Simulation summary

We ran HSE06 hybrid DFT on Pt2BrCl3 (Cmc21) and found that its enthalpy of formation is -0.53 eV atom⁻¹.

We ran r2SCAN meta-GGA on PtBe (R-3m) and found that its enthalpy of formation is -0.45 eV atom⁻¹.

When AlPtSc (P63/mmc) is calculated with r2SCAN meta-GGA, the enthalpy of formation is -1.16 eV atom⁻¹.

We ran r2SCAN meta-GGA on BCaFN2Sr (Pnma) and found that its enthalpy of formation is -2.08 eV atom⁻¹.

We ran r²SCAN+rVV10 on PbO (P42/mcm) and found that its enthalpy of formation is -1.16 eV atom⁻¹. Measurements on PbO (red, P4/nmm) find a formation enthalpy of -218.99 kJ/mol (298 K).

When Ca5ClIIr2 (Aea2) is calculated with r2SCAN meta-GGA, the enthalpy of formation is -0.97 eV atom⁻¹.

We ran r2SCAN meta-GGA on potassium vanadium trioxide (KVO3) (Pbcm) and found that its enthalpy of formation is -2.54 eV atom⁻¹. As measured, it has a formation enthalpy of -1170 kJ/mol (orthorhombic).

We ran r²SCAN+rVV10 on diarsenic pentoxide (As2O5) (C2/c) and found that its enthalpy of formation is -1.20 eV atom⁻¹. When As2O5 (P212121) is measured, the formation enthalpy is -221.1 kcal/mol (298 K).